compound & symmetry & system & method & result \\
\hline
B2NAs & P-4m2 & -3% uniaxial strain along [110] & revPBE & E(ε) − E(0) 9.015 meV atom⁻¹; uniaxial stress σ (positive in tension) -9.825 GPa \\
TiSiC₂ & P4̄m2 & biaxially strained by -2% in the (110) plane & BLYP & computed band gap 0.57 eV \\